First-principles data

Crystal & Symmetry & Case & Functional & Remark & WF [eV] \\
\hline
ordered WSe$_{0.5}$Te$_{1.5}$ & - & tellurium-site antimony (Sb$_{\mathrm{Te}}$) (site 1 of 3) in a sheet, sublattice concentration 1/18 & DFT (r2SCAN) & doubtful & 4.80 \\
Mg$_5$VRh$_6$(010) & No. 65 & film thickness 12.9 Å & DFT (r2SCAN) & - & 3.96 \\
VCuAl(001) & No. 129 & film thickness 8.4 Å & SCAN+rVV10 & - & 4.60 \\
Mg2Y3Ag & P4/mmm & (110) surface, 5.2 Å film & DFT-PBEsol & - & 3.64 \\
Ru$_2$CoCuAl$_4$(110) & No. 99 & film thickness 8.4 Å & DFT (r2SCAN) & doubtful & 4.74 \\
Ca2YAg & P4mm & (110) surface, 10.3 Å film & MGGAC & - & 2.97 \\
LaPd$_4$Sn$_2$(001) & No. 136 & film thickness 10.6 Å & HISS & - & 4.13 \\
Nb$_4$NiAs(101) & No. 124 & film thickness 5.8 Å & DFT (r2SCAN) & - & 3.96 \\
VRh$_2$ & - & (100)-oriented film, ~10 Å thick & DFT-PBEsol & - & 4.53 \\
K$_2$Pd$_3$Se$_4$(110) & No. 69 & film thickness 8.2 Å & hybrid DFT (HSE06) & - & 4.82 \\
Ti$_4$Mo$_3$ & - & (10$\bar{1}$1)-oriented film, ~11 Å thick ({433} of the parent cubic lattice) & HSEsol & - & 3.19 \\
Nb$_2$VSi$_2$(101) & No. 127 & film thickness 12.4 Å & r²SCAN+SOC & - & 3.92 \\